Computed values

GGA-PBE run on CsMo3Se3 (space group No. 176) finished: mean atomic volume = 27.1 Å³/atom
GGA-PBE run on Fe2Ti3Ta2O13 (space group No. 6) finished: mean atomic volume = 12.2 Å³/atom